1. Rb5K5Cd3O8 [P1, triclinic]: r2SCAN ρ_calc 4.15 g/cc, formation energy ΔEcp relative to the most competing phases 65 meV per atom, energy of cohesion 2.80 eV per atom
2. Ba2PdMoO6 [Fm-3m, cubic]: r2SCAN+U ρ_calc 6.80 g/cc, formation energy ΔEcp relative to the most competing phases 74 meV per atom
3. Ni3Tl [I4/mmm, tetragonal]: r2SCAN+rVV10 ρ_calc 10.61 g/cc, formation energy ΔEcp relative to the most competing phases 178 meV per atom, energy of cohesion 4.09 eV per atom, DOS at the Fermi level 0.74 per eV per atom
4. FrKS3 [Cmc21, orthorhombic]: r2SCAN+rVV10 ρ_calc 3.85 g/cc
5. FeSe2 [Cmce, orthorhombic]: r2SCAN ρ_calc 4.10 g/cc, energy of cohesion 3.47 eV per atom; vs measured: FeSe2 (ferroselite, Pnnm): density 7.134 g/cm³ (298 K, X-ray cell volume)
6. Li2Ge2Se5 [C2, monoclinic]: r2SCAN ρ_calc 4.00 g/cc, formation energy ΔEcp relative to the most competing phases 28 meV per atom, energy of cohesion 3.30 eV per atom
7. TiOSe [Pmmn, orthorhombic]: PBE ρ_calc 4.15 g/cc, formation energy ΔEcp relative to the most competing phases 90 meV per atom, energy of cohesion 5.67 eV per atom
8. GaAl3O6 [R3, rhombohedral]: PBE ρ_calc 4.52 g/cc, formation energy ΔEcp relative to the most competing phases 13 meV per atom, energy of cohesion 5.84 eV per atom
9. Ge2O3Cl2 [R-3, rhombohedral]: r2SCAN+rVV10 ρ_calc 3.06 g/cc, formation energy ΔEcp relative to the most competing phases 156 meV per atom, energy of cohesion 4.24 eV per atom
10. LuIrSn [P-62m]: PBE ρ_calc 13.03 g/cc, formation energy ΔEcp relative to the most competing phases -107 meV per atom, energy of cohesion 5.69 eV per atom, DOS at the Fermi level 0.62 per eV per atom
11. double perovskite Ba2MgWO6 [Fm-3m, cubic]: r2SCAN ρ_calc 7.21 g/cc, formation energy ΔEcp relative to the most competing phases -54 meV per atom
12. half-Heusler ThPtSn: r2SCAN ρ_calc 11.55 g/cc, formation energy ΔEcp relative to the most competing phases -110 meV per atom, energy of cohesion 6.14 eV per atom
13. BaMgZnBi2 [P2/m, monoclinic]: r2SCAN ρ_calc 6.56 g/cc, formation energy ΔEcp relative to the most competing phases 35 meV per atom, energy of cohesion 2.58 eV per atom
14. CuBS2 [Pna21, orthorhombic]: r2SCAN ρ_calc 4.07 g/cc, formation energy ΔEcp relative to the most competing phases -12 meV per atom, energy of cohesion 4.44 eV per atom
15. Tl2CdTe4 [I-42d, tetragonal]: r2SCAN+rVV10 ρ_calc 6.93 g/cc, formation energy ΔEcp relative to the most competing phases 51 meV per atom, energy of cohesion 2.55 eV per atom
16. V2Rh4GeAs [P4/mmm, tetragonal]: PBE ρ_calc 9.80 g/cc, formation energy ΔEcp relative to the most competing phases 56 meV per atom, energy of cohesion 5.46 eV per atom, DOS at the Fermi level 0.81 per eV per atom